BaSr3Pd (I4mm) by r2SCAN+rVV10 → E_f -0.27 eV per atom